Q: What does PBEsol give for C at the Ir(111)/TiN(111) coincidence interface with N-terminated TiN (one solute per 1.02 nm² of interface, lattice-matched at 16:13 surface cells with a 13.9° twist, mismatch strain of 0.8% and 0.8% taken up by TiN) (remark: not checked against measurements; an idealized interface, with no sites tried inside the TiN)?
A: The min E_seg vs. interstitial solute in bulk Ir (E_seg < 0: segregation favored) is -1.83 eV.

Task: estimate the RPBE result for C at the Ir(111)/α-quartz SiO₂(0001) coincidence interface with O-terminated SiO₂ (one solute per 0.83 nm² of interface, lattice-matched at 13:4 surface cells with a 13.9° twist, mismatch strain of -0.4% and -0.4% taken up by SiO₂) (remark: not checked against measurements; an idealized interface, with no sites tried inside the SiO2; the partner has distorted; may depend strongly on the coverage).
Answer: min E_seg vs. interstitial solute in bulk Ir (E_seg < 0: segregation favored) -2.72 eV